Si2N2O (disilicon dinitride oxide) (Cmc21, no. 36), Ti replacing Si, charge -2, spin 1, about C1 symmetry, nucleus: N with 2 Si at 1.64 Å and 1 Ti at 2.08 Å, 2.08 Å from the atom with the most spin
functional: DFT-HSE06
remark: this charge is never the stable one; the ground state is unsure
isotropic ¹⁴N hyperfine coupling a: -4.25 MHz
axial ¹⁴N hyperfine coupling b (A∥ = a + 2b): 0.25 MHz
quadrupole coupling eQVzz/h of ¹⁴N: 1.28 MHz
field-gradient asymmetry η: 0.48
net spin on the atom (in its Voronoi cell): 0.052 electrons
net s spin on the atom (in its PAW sphere): -0.003 electrons